First-principles data

Calculations on the gas-phase ion-pair formation e⁻ + RhOF2 → RhF2⁺ + O⁻ + e⁻ with B2GP-PLYP-D3(BJ)//ωB97X-D3(BJ) (remark: not checked against measurements) yield a reaction threshold energy from thermochemistry at 0 K of 12.86 eV.

Calculations on e + CF<sub>3</sub>NF<sub>2</sub> → F + NF<sub>2</sub>CF<sub>2</sub>+ + 2e (dissociative ionization, gas phase) (parent molecule: pentafluoromethylamine) with r²SCAN-D4//ωB97X-D3(BJ) yield a reaction threshold energy from thermochemistry at 0 K of 13.96 eV.

With CCSD(T)//ωB97X-D3(BJ), we obtain for the gas-phase ion-pair formation e⁻ + NbO(OMe) → Nb(OMe)⁺ + O⁻ + e⁻ (remark: not checked against measurements; some of this molecule's thresholds have a large triples correction) a reaction threshold energy from thermochemistry at 0 K of 12.30 eV.

Calculations on the gas-phase dissociative ionization e⁻ + AlCl2(hfac) → AlCl(hfac)⁺ + Cl + 2 e⁻ (hfac: hexafluoroacetylacetonato) with r²SCAN-D4//ωB97X-D3(BJ) (remark: not checked against measurements) yield a reaction threshold energy from thermochemistry at 0 K of 11.88 eV.

Calculations on the gas-phase ion-pair formation e⁻ + ZrCl2(OMe)2 → ZrCl2(OMe)⁺ + OCH3⁻ + e⁻ with ωB97M-V//ωB97X-D3(BJ) (remark: not checked against measurements) yield a reaction threshold energy from thermochemistry at 0 K of 10.58 eV.

With PBE0-D3(BJ)//ωB97X-D3(BJ), we obtain for the gas-phase DEA pathway of NbO(OH) with NbO⁻ as the ionic fragment and OH as the neutral fragment (remark: not checked against measurements) a reaction threshold energy from thermochemistry at 0 K of 3.57 eV.

Calculations on the reaction GeFI(g) + e⁻ → GeI⁻(g) + F(g) with ωB97M-V//ωB97X-D3(BJ) (remark: not checked against measurements) yield a reaction threshold energy from thermochemistry at 0 K of 3.81 eV.

With r²SCAN-D4//ωB97X-D3(BJ), we obtain for the formation of the TiHF<sub>2</sub>⁺/H⁻ ion pair in electron collisions with free TiH<sub>2</sub>F<sub>2</sub> molecules (remark: not checked against measurements) a reaction threshold energy from thermochemistry at 0 K of 10.58 eV.

Calculations on the gas-phase dissociative ionization e⁻ + SbClBr2 → SbBr2⁺ + Cl + 2 e⁻ with B2GP-PLYP-D3(BJ)//ωB97X-D3(BJ) (remark: not checked against measurements) yield a reaction threshold energy from thermochemistry at 0 K of 11.30 eV.

With PBE0-D3(BJ)//ωB97X-D3(BJ), we obtain for the gas-phase dissociative electron attachment e⁻ + SeHMe → SeMe + H⁻ (remark: not checked against measurements) a reaction threshold energy from thermochemistry at 0 K of 2.50 eV.

Calculations on the gas-phase ion-pair formation e⁻ + TaO(OMe)2 → TaO(OMe)⁺ + OCH3⁻ + e⁻ with PBE0-D3(BJ)//ωB97X-D3(BJ) (remark: not checked against measurements) yield a reaction threshold energy from thermochemistry at 0 K of 10.72 eV.

Calculations on the gas-phase dissociative electron attachment e⁻ + AlH2(vinyl) → AlH2⁻ + C2H3 with PBE0-D3(BJ)//ωB97X-D3(BJ) (remark: not checked against measurements) yield a reaction threshold energy from thermochemistry at 0 K of 2.72 eV.

Calculations on the gas-phase dissociative electron attachment e⁻ + BMe2(SiCl3) → BMe2⁻ + SiCl3 with CCSD(T)//ωB97X-D3(BJ) (remark: not checked against measurements) yield a reaction threshold energy from thermochemistry at 0 K of 3.71 eV.

Calculations on the gas-phase dissociative ionization e⁻ + SiCl(NH3) → Si(NH3) + Cl⁺ + 2 e⁻ with B2GP-PLYP-D3(BJ)//ωB97X-D3(BJ) (remark: not checked against measurements) yield a reaction threshold energy from thermochemistry at 0 K of 17.14 eV.

Calculations on e + GaO(OH) → O + Ga(OH)+ + 2e (dissociative ionization, gas phase) with ωB97M-V//ωB97X-D3(BJ) (remark: not checked against measurements) yield a reaction threshold energy from thermochemistry at 0 K of 12.66 eV.

Calculations on e + SnBrI → I + SnBr+ + 2e (dissociative ionization, gas phase) with ωB97M-V//ωB97X-D3(BJ) (remark: not checked against measurements) yield a reaction threshold energy from thermochemistry at 0 K of 9.66 eV.

With r²SCAN-D4//ωB97X-D3(BJ), we obtain for the gas-phase ion-pair formation e⁻ + SnMeI → SnMe⁺ + I⁻ + e⁻ (remark: not checked against measurements) a reaction threshold energy from thermochemistry at 0 K of 6.71 eV.

Calculations on the gas-phase DEA process e⁻ + Zr(NH<sub>2</sub>) → Zr + NH<sub>2</sub>⁻ with PBE0-D3(BJ)//ωB97X-D3(BJ) (remark: not checked against measurements; a ground state's spin is unsure; an atom's spin-orbit lowering may be too small) yield a reaction threshold energy from thermochemistry at 0 K of 3.47 eV.

With CCSD(T)//ωB97X-D3(BJ), we obtain for electron-impact ion-pair formation from gas-phase MoBr<sub>2</sub>(CO) producing MoBr<sub>2</sub>⁻ and CO⁺ (remark: not checked against measurements) a reaction threshold energy from thermochemistry at 0 K of 12.34 eV.

Calculations on the gas-phase ion-pair formation e⁻ + VEtCl3 → VEtCl2⁺ + Cl⁻ + e⁻ with B2GP-PLYP-D3(BJ)//ωB97X-D3(BJ) (remark: not checked against measurements; spin-contaminated) yield a reaction threshold energy from thermochemistry at 0 K of 8.04 eV.

Calculations on the gas-phase dissociative ionization e⁻ + SH → S + H⁺ + 2 e⁻ with B2GP-PLYP-D3(BJ)//ωB97X-D3(BJ) (remark: not checked against measurements) yield a reaction threshold energy from thermochemistry at 0 K of 17.11 eV.

Calculations on the gas-phase dissociative electron attachment e⁻ + Si(OH)3(OMe) → Si(OH)2(OMe)⁻ + OH with r²SCAN-D4//ωB97X-D3(BJ) (remark: not checked against measurements) yield a reaction threshold energy from thermochemistry at 0 K of 4.45 eV.

Calculations on the gas-phase dissociative ionization e⁻ + Rh(acac)(CO) → Rh(CO) + acac⁺ (rearranged) + 2 e⁻ (acac: acetylacetonato) with ωB97M-V//ωB97X-D3(BJ) (remark: not checked against measurements) yield a reaction threshold energy from thermochemistry at 0 K of 11.60 eV.

Calculations on the gas-phase ion-pair formation e⁻ + SbMe2(NCO) → SbMe2⁺ + NCO⁻ + e⁻ with PBE0-D3(BJ)//ωB97X-D3(BJ) (remark: not checked against measurements) yield a reaction threshold energy from thermochemistry at 0 K of 7.59 eV.

With r²SCAN-D4//ωB97X-D3(BJ), we obtain for the gas-phase dissociative electron attachment e⁻ + SiHMeCl → SiMeCl + H⁻ (remark: not checked against measurements) a reaction threshold energy from thermochemistry at 0 K of 1.98 eV.

With PBE0-D3(BJ)//ωB97X-D3(BJ), we obtain for the gas-phase ion-pair formation e⁻ + Sb(vinyl)3 → Sb(vinyl)2⁺ + C2H3⁻ + e⁻ (remark: not checked against measurements) a reaction threshold energy from thermochemistry at 0 K of 9.27 eV.

Calculations on the gas-phase ion-pair formation e⁻ + BuPO3H2 → CH2CH2P(O)(OH)2⁻ (rearranged) + C2H5⁺ + e⁻ (parent molecule: butylphosphonic acid) with r²SCAN-D4//ωB97X-D3(BJ) (remark: not checked against measurements) yield a reaction threshold energy from thermochemistry at 0 K of 8.36 eV.

With ωB97M-V//ωB97X-D3(BJ), we obtain for the reaction SiCl<sub>2</sub>I(g) + e⁻ → SiClI⁻(g) + Cl(g) (remark: not checked against measurements) a reaction threshold energy from thermochemistry at 0 K of 1.38 eV.

With B2GP-PLYP-D3(BJ)//ωB97X-D3(BJ), we obtain for the reaction Ru(C<sub>2</sub>H<sub>4</sub>)(g) + e⁻ → Ru⁺(g) + C<sub>2</sub>H<sub>4</sub>(g) + 2e⁻ (remark: not checked against measurements; an atom's spin-orbit lowering may be too small) a reaction threshold energy from thermochemistry at 0 K of 8.71 eV.

With ωB97M-V//ωB97X-D3(BJ), we obtain for the gas-phase dissociative electron attachment e⁻ + ZnEtI → ZnEt⁻ + I (remark: not checked against measurements) a reaction threshold energy from thermochemistry at 0 K of 2.60 eV.

Calculations on the gas-phase dissociative ionization e⁻ + Hf(NH2)2(NMe2)2 → Hf(NH2)(NMe2)2⁺ + NH2 + 2 e⁻ with ωB97M-V//ωB97X-D3(BJ) (remark: not checked against measurements) yield a reaction threshold energy from thermochemistry at 0 K of 10.06 eV.

Calculations on the reaction CoHF<sub>2</sub>(g) + e⁻ → CoHF⁻(g) + F(g) with r²SCAN-D4//ωB97X-D3(BJ) (remark: not checked against measurements) yield a reaction threshold energy from thermochemistry at 0 K of 2.37 eV.